Simulation summary

With r2SCAN+SOC, we obtain for a (1 1 0)-oriented surface of cubic RuPtP (F4̄3m, No. 216) (11.8 Å film) (remark: doubtful) a DOS near E_F (about ±0.2 eV) of 0.500 states/eV per atom. With DFT-r2SCAN, we obtain for the (11-20) surface of Sc3C (R-3m) (8.2 Å film) a DOS near E_F (about ±0.2 eV) of 1.076 states/eV per atom.